First-principles data

| Formula | Case | Functional | Remark | Equilibrium charge state at EF = E_VBM of Si [e] | q(EF = EC), Si [e] |
|---|---|---|---|---|---|
| interstitial H near the interface of HfO2/SiO2 on Si(001) | amorphous SiO2 at its second interface with HfO2 (interface 3), 2.8 Å into the SiO2, with 1 O bond(s) at charge +1 and 1 Hf bond(s) at charge -1 | DFT-r2SCAN | one site in one model; shallow levels aren't counted | 1 | -1 |